Calculated properties

formula, system, theory, V(host + one Ge atom) − V(host) [Å^3], net cell magnetic moment change ΔM for one added Ge atom [Bohr magnetons]
C49 TiSi₂, interstitial Ge atom, DFT-r2SCAN, 22.0, 0.00